Ge(110) with top-site H termination (one H per top Ge atom) and 8.8 Cl per nm² substituted for H, removal of one surface atom as GeCl2(g), 1.36 nm² slab cell by RPBE//r2SCAN+rVV10 (remark: not checked against measurements; an upper bound) => removal energy at the easiest site found, with any ligands taken from the surface -0.45 eV
Cl/Si(111), coverage 3.9 Cl nm⁻², adsorbed on the clean 2×2 adatom/rest-atom reconstruction, removal of one surface atom as SiCl(g), 1.53 nm² slab cell by HSE06//r2SCAN+rVV10 (remark: not checked against measurements; an upper bound) => removal energy at the easiest site found, with any ligands taken from the surface 4.21 eV